r2SCAN+U gives Cu2(HF)2(HF2)F2 (space group C2/c) a magnetisation of 0.092 T.